r²SCAN+rVV10 run on amorphous SiO2 with 4.1 OH per nm², band of the O-H stretch of hydrogen-bonded OH bonded to Si (the higher in wavenumber of 2 such; one mode per cell) at the reacting site before the step O-H* + Si(nPr)(OMe)3 → O-Si(OMe)3* + C3H8, 1.5 nm² cell (remark: such values missed their lab check in r2SCAN+rVV10; one small patch, and a learned potential made the glass; rough for a hydrogen-bonded group) finished: anharmonic wavenumber (Morse estimate) = 3388 cm-1